Simulation summary

ordered In₀.₅Ga₂.₅BSb₄ [R3m, no. 160], under uniaxial strain of -1% in the [112̄0] direction | HISS | strain-induced change in total energy 0.640 meV/atom | tension-positive uniaxial stress -0.909 GPa